1. ordered Ga₀.₅Al₀.₅Sb (#160): r2SCAN+rVV10 in-plane (ab) electron effective mass 0.063 m0, electron effective mass along c 0.12 m0
2. ordered Cs₀.₆Li₀.₄I (#44): r2SCAN+rVV10 electron mass parallel to the a-axis 0.31 m0, electron effective mass along c 0.52 m0, electron mass parallel to the b-axis 0.73 m0
3. cesium copper nickel chloride CsCuNiCl₆ (#5): r2SCAN+U+rVV10 electron mass parallel to the b-axis 1.0 m0, effective mass mn* for electrons 2° away from [101] 10 m0, effective mass mn* for electrons 13° away from [101̄] 25 m0
4. Cs₃KOBr₂ (#71): r2SCAN+rVV10 electron mass parallel to the a-axis 0.39 m0, electron mass parallel to the b-axis 0.39 m0, electron effective mass along c 0.48 m0